{"compound": "β-dimagnesium silicate(0 1 0) slab", "system": "terminated by a half layer of Mg over O", "method": "r2SCAN", "surface energy γ [J/m^2]": 1.97}
{"compound": "silver(I) metaphosphate", "space_group": "P2_1/c, no. 14", "system": "oxygen self-interstitial, in the growth that favours it most", "method": "r2SCAN with HSE06 band edges", "remark": "further charges may be stable", "defect formation energy E^f for a mid-gap Fermi level [eV]": 1.13}
{"compound": "Ti5Ge4", "space_group": "Pnma", "system": "(100) surface, ending in 2 Ti over Ge", "method": "r2SCAN", "isotropic surface stress f (tensile positive) [N/m]": 0.8}
{"compound": "HfSiO4", "space_group": "I41/amd", "system": "B on Si's site next to Si on Hf's site", "method": "HSE06", "remark": "the host may rearrange around B_Si–Si_Hf(+2); another spin is within 0.1 eV", "μ_spin(q = +2) [Bohr magnetons]": 3}